Task: estimate the PBEsol result for an orthorhombic PtSi(100) slab (8.4 Å film).
Answer: density of states within about 0.2 eV of the Fermi energy 0.357 states/eV per atom

Q: What does SevenNet-l3i5+D3(BJ) (machine-learned potential) give for BeIBr (space group Ima2, no. 46)?
A: The cell volume per atom is 28.9 Å^3/atom.

Q: What does PBE give for a Hf substitutional on Sc (Hf_Sc) (site 2 of 2) in ordered Sc0.25Al0.75N (space group Cm, no. 8) (1 in 4)?
A: The theoretical maximum bandgap in the neighbourhood of the Fermi energy is 2.948 eV and the theoretical electronic gap between occupied and empty levels is 0.000 eV.

Q: What does HSE06@PBE give for BaCa2Sb2 (space group P-3m1, no. 164)?
A: The theoretical bandgap energy is 1.72 eV.

Q: What does PBE give for a RuCuAl4(11-20) slab (space group R-3m, no. 166) (6.1 Å film)?
A: The electron work function is 4.48 eV.

Q: What does PBE give for TiCoPt2Al2 (space group Amm2, no. 38)?
A: The density of states within about 0.4 eV of the Fermi energy is 0.674 states/eV per atom, the spin polarization P close to the Fermi level is 1.70 % and the maximum local spin moment is 0.155 μB.

Q: What does LDA give for TaW (space group P2/m)?
A: The density of states within about 0.4 eV of the Fermi energy is 0.740 states/eV per atom.

Task: estimate the PBE result for an Al substitutional on Zn (Al_Zn) in schafarzikite-type ZnSb2O4 (1 in 4).
Answer: lattice parameter a 8.476 Å, c lattice constant 6.029 Å, average distance from the dopant site to its 6 nearest neighbors 1.945 Å and ΔV/V (per-atom volumes) -5.690 %

Task: estimate the PBE result for AgCuIn4 (space group I422, no. 97).
Answer: lattice parameter a 6.870 Å, c lattice constant 5.571 Å, ρ_calc 7.966 g/cc, mean NN distance 2.887 Å and shortest interatomic distance 2.785 Å

Task: estimate the PBEsol result for TeSe7 (space group Pm-3m, no. 221).
Answer: enthalpy of formation 0.10 eV per atom

Task: estimate the revPBE result for a neutral interstitial F atom (F_i) in ordered Ga0.5In1.5O3 (space group R3, no. 146) (40-atom cell).
Answer: total spin magnetic moment of the cell 1 μB and maximum local spin moment 0.141 μB

Task: estimate the PBEsol result for SrCu2O3 (space group Pmmn).
Answer: lattice parameter a 3.942 Å, unit-cell parameter b 11.46 Å, c lattice constant 3.485 Å, ρ_calc 5.544 g/cc, mean NN distance 2.012 Å and shortest interatomic distance 1.892 Å